First-principles data

RuO4 adsorbed on a full inhibitor layer of butyltrihydroxysilane (bound by Si(nBu)(OH)3 + H* → SiC4H11O2* + H2O; 2.8 per nm²) on amorphous SiO2 with 4.1 OH per nm² (1.45 nm² cell) was studied in transition-state theory on rev-vdW-DF2//r²SCAN+rVV10 (remark: not checked against measurements; one patch of a glass that a learned potential made; the slab has a lower form; with estimated vibrations), where its log10 of the first-order rate constant for molecular desorption in s⁻¹ at 150 °C equals 12.9.

Within r2SCAN meta-GGA, an O atom (of a hydroxyl; neighbours Ga at 1.85 Å (which has 4 O), Ga at 1.99 Å (5 O); H at 0.982 Å; 0.98 Å from the defect) at interstitial H (charge +1; as a hydroxyl; nearest metals Ga at 2.3 Å, Zn at 2.5 Å, Zn at 2.6 Å, Ga at 2.6 Å and Zn at 2.8 Å) in InGaZnO4 quenched into the amorphous state at 270 K ps⁻¹ (remark: such values missed their lab check; a learned potential made the glass; includes a lasting rearrangement of the glass) is found to have a NQCC C_Q for ¹⁷O of 6.32 MHz and a η_Q of 0.54.